Simulation summary

## Pt in Fm-3m, interstitial I, most stable site, I next to 9 Pt, host Pt displaced off the lattice sites, I taken from HI with release of H2
DFT (r2SCAN) results
remark: not checked against measurements; run without spin, though r2SCAN would give the crystal moments; the small cell strains the interstitial, raising its energy
solution energy without ZPE correction: 7.52 eV
zero-point-corrected energy of solution ΔE_sol: 7.55 eV

## tantalum nitride in P-6m2, substitutional K impurity at the Ta site
RPBE on r²SCAN geometries results
remark: not checked against measurements; a structure wasn't relaxed in its final electronic state
K impurity formation energy, referenced to bulk K and bulk Ta: 6.96 eV

## amorphous GeSe2, one HF molecule, at one cell's lowest site, centred 3.02 Å from the nearest atom of the undisturbed glass, closest contact H to Se 2.25 Å
rev-vdW-DF2 on r²SCAN+rVV10 geometries results
remark: not checked against measurements; a learned potential made the glass
solution energy E_sol (gas-phase reference, negative = bound): -0.40 eV

## an extra Rh atom in borosilicate glass with four B to 15 Si, charge +1, Fermi level at mid-gap, mean over cells' lowest sites
r²SCAN+rVV10 on r²SCAN geometries results
remark: not checked against measurements; the glass is a bond-switching model
E_sol vs. bulk Rh: 3.82 eV
E_sol (ref. free Rh atom): -1.96 eV

## Ru atom inserted into amorphous CaMgSi2O6, charge state +3, EF at midgap, averaged over the lowest-energy site of each cell
HSE06 on r²SCAN geometries results
remark: not checked against measurements; a learned potential made the glass
E_sol (ref. free Ru atom): -2.37 eV

## ZrSi2 in Cmcm, interstitial Sb
optB86b-vdW on r²SCAN geometries results
remark: not checked against measurements; it pushes an atom of Si off its site
E_sol(Sb) vs. bulk Sb: 4.16 eV

## trinickel silicide in Pm-3m, substitutional Pd impurity at the Si site, chemical potentials bounded by the elemental phases or spontaneous vacancy formation, competing compounds not considered
PBEsol on r²SCAN geometries results
remark: not checked against measurements
solution energy of Pd under Ni-rich conditions, relative to bulk Pd: 1.10 eV
solution energy of Pd under Si-rich conditions, relative to bulk Pd: 3.21 eV

## extra Ta atom in organosilicate glass (SiCOH) with CH2 as a quarter of its bridges, charge state +1, EF at midgap, averaged over the lowest-energy site of each cell
HSE06 on r²SCAN geometries results
remark: not checked against measurements; the glass is a bond-switching model
E_sol (ref. free Ta atom): -3.72 eV

## niobium disilicide in P6_222, O interstitial, energetically preferred site, O with 2 neighboring Si, referenced to O2 gas
r²SCAN+rVV10 on rescaled r²SCAN geometries results
remark: not checked against measurements
solution energy without ZPE correction: -0.50 eV
ZPE-corrected solution energy (ZPE from r2SCAN): -0.46 eV

## TiSi in Pnma, Sn on Si's site, rich limits set by the pure elements or spontaneous vacancies, ignoring other compounds
PBEsol on r²SCAN geometries results
remark: not checked against measurements
solution energy of Sn under Ti-rich conditions, relative to bulk Sn: 0.29 eV
solution energy of Sn under Si-rich conditions, relative to bulk Sn: 2.00 eV

## Al3Ni2 in P-3m1, substitutional Cr impurity at the Ni site, chemical potentials bounded by the elemental phases or spontaneous vacancy formation, competing compounds not considered
optB86b-vdW on r²SCAN geometries results
remark: not checked against measurements
solution energy of Cr under Ni-rich conditions, relative to bulk Cr: 2.59 eV
solution energy of Cr under Al-rich conditions, relative to bulk Cr: 1.04 eV

## an extra Co atom in hydrogenated amorphous carbon (a-C:H) with 36% H, charge +1, Fermi level at mid-gap, mean over cells' lowest sites
HSE06 on r²SCAN geometries results
remark: not checked against measurements; the glass is a bond-switching model
E_sol (ref. free Co atom): -1.40 eV

## Ta4N3 in I4/mmm, Hf on Ta's site, vacancy-ordered rock-salt structure, the lowest of the inequivalent sites
RPBE on r²SCAN geometries results
remark: not checked against measurements
Hf impurity formation energy, referenced to bulk Hf and bulk Ta: -1.13 eV

## Nb4N3 in I4/mmm, Pt on N's site, the lowest of the inequivalent sites
RPBE on r²SCAN geometries results
remark: not checked against measurements
dissolution energy of Pt with bulk Pt and N2 as reference states: 5.79 eV

## silicon-rich hydrogenated amorphous silicon nitride (SiN:H) with 13% H (modelled as Si52N56H16), one N2 molecule, at one cell's lowest site, centred 2.54 Å from the nearest atom of the undisturbed glass, closest contact N to H 2.44 Å
r²SCAN+rVV10 results
remark: not checked against measurements; the glass is a bond-switching model; for the intact gas, which may also react with the glass
solution energy E_sol (gas-phase reference, negative = bound): -0.21 eV
ZPE correction to the solution energy: 0.04 eV

## titanium disilicide in Cmcm, substitutional Pd impurity at the Si site, lowest-energy inequivalent site
DFT (r2SCAN) results
remark: not checked against measurements
Pd impurity formation energy, referenced to bulk Pd and bulk Si: -0.66 eV

## tantalum disilicide in P6_222, substitutional Ca impurity at the Ta site
RPBE on r²SCAN geometries results
remark: not checked against measurements
Ca impurity formation energy, referenced to bulk Ca and bulk Ta: 2.78 eV

## zirconium diboride in P6/mmm, Mn interstitial
RPBE on r²SCAN geometries results
remark: not checked against measurements; may not be converged with the cell's size; it pushes an atom of B off its site
E_sol(Mn) vs. bulk Mn: 7.69 eV

## an extra Zr atom in amorphous Si3N4, charge 0, mean over cells' lowest sites
PBEsol on r²SCAN geometries results
remark: not checked against measurements; a learned potential made the glass; the guest binds to a flaw of the glass in some cells
E_sol vs. bulk Zr: -0.40 eV
E_sol (ref. free Zr atom): -7.19 eV

## V atom inserted into amorphous Ru46W28N26, atom relaxed after insertion at the largest voids, unweighted mean over sites
DFT (r2SCAN) results
remark: not checked against measurements; a learned potential made the glass; the glass settled further at some sites
E_sol vs. bulk V: -0.99 eV

## AlOs in Pm-3m, substitutional Pd impurity at the Al site
RPBE on r²SCAN geometries results
remark: not checked against measurements
Pd impurity formation energy, referenced to bulk Pd and bulk Al: 2.04 eV

## an extra W atom in amorphous HfO2, charge +3, Fermi level at mid-gap, mean over cells' lowest sites
r²SCAN+rVV10 on r²SCAN geometries results
remark: not checked against measurements; a learned potential made the glass
E_sol vs. bulk W: 1.80 eV
E_sol (ref. free W atom): -6.55 eV

## titanium carbide in Fm-3m, Rh interstitial
optB86b-vdW on r²SCAN geometries results
remark: not checked against measurements; it pushes an atom of C off its site
E_sol(Rh) vs. bulk Rh: 6.85 eV

## Sb atom inserted into amorphous Ti42Si8N50, atom relaxed after insertion at the largest voids, unweighted mean over sites
RPBE on r²SCAN geometries results
remark: not checked against measurements; a learned potential made the glass; the glass settled further at some sites
E_sol vs. bulk Sb: 0.73 eV

## V2N in P-31m, Ti on V's site, rich limits set by the pure elements or spontaneous vacancies, ignoring other compounds
DFT (r2SCAN) results
remark: not checked against measurements
solution energy of Ti under V-rich conditions, relative to bulk Ti: -0.58 eV
solution energy of Ti under N-rich conditions, relative to bulk Ti: -2.22 eV

## tungsten disilicide in I4/mmm, substitutional Os impurity at the W site, chemical potentials bounded by the elemental phases or spontaneous vacancy formation, competing compounds not considered
RPBE on r²SCAN geometries results
remark: not checked against measurements; may not be converged with the cell's size
solution energy of Os under W-rich conditions, relative to bulk Os: 0.78 eV
solution energy of Os under Si-rich conditions, relative to bulk Os: -0.13 eV

## Pd atom inserted into amorphous Cu50Ta50, atom relaxed after insertion at the largest voids, unweighted mean over sites
PBEsol on r²SCAN geometries results
remark: not checked against measurements; a learned potential made the glass
E_sol vs. bulk Pd: -0.20 eV
solution energy at the transition state of the lowest-barrier hop (bulk Pd reference): 1.14 eV

## W atom inserted into amorphous SiO2, charge state +2, EF at midgap, averaged over the lowest-energy site of each cell
r²SCAN+rVV10 on r²SCAN geometries results
remark: not checked against measurements; a learned potential made the glass
E_sol vs. bulk W: 6.80 eV
E_sol (ref. free W atom): -1.55 eV

## niobium carbide in Fm-3m, Cl interstitial, minimum-energy configuration, Cl uptake from Cl2 gas
PBEsol on rescaled r²SCAN geometries results
remark: not checked against measurements; the defect's cell may have distorted, which slightly raises its energy; the small cell strains the interstitial, raising its energy
solution energy without ZPE correction: 6.63 eV
ZPE-corrected solution energy (ZPE from r2SCAN): 6.67 eV

## AlTi2C in P6_3/mmc, fluorine trapped by the titanium vacancy, F coordinated by 3 Ti, one Al displaced from its lattice site onto the Ti sublattice, vacancy formation energy included, F from HF releasing H2, elemental Ti reference
PBEsol on rescaled r²SCAN geometries results
remark: not checked against measurements
solution energy without ZPE correction: 2.53 eV
ZPE-corrected solution energy (ZPE from r2SCAN): 2.47 eV

## Mn atom inserted into amorphous Si2N2O, charge state +1, EF at midgap, averaged over the lowest-energy site of each cell
PBEsol on r²SCAN geometries results
remark: not checked against measurements; a learned potential made the glass; the guest binds to a flaw of the glass in some cells
E_sol vs. bulk Mn: 1.81 eV
E_sol (ref. free Mn atom): -2.74 eV

## nickel monoaluminide in Pm-3m, substitutional Ca impurity at the Al site, chemical potentials bounded by the elemental phases or spontaneous vacancy formation, competing compounds not considered
optB86b-vdW on r²SCAN geometries results
remark: not checked against measurements
solution energy of Ca under Ni-rich conditions, relative to bulk Ca: 1.11 eV
solution energy of Ca under Al-rich conditions, relative to bulk Ca: 2.17 eV